Calculated properties

- Ti(OiPr)4 adsorbed on hydroxylated α-Al2O3(0001), with 15.3 bridging OH per nm², non-dissociative adsorption, θ = 0.73 nm⁻²: r²SCAN+rVV10 length of the shortest adsorbate-to-surface Ti-O bond 2.46 Å, closest H···O hydrogen-bonding contact, surface O-H as donor 1.76 Å, largest Ti-O bond length change upon adsorption 0.045 Å, largest C-O bond length change upon adsorption 0.017 Å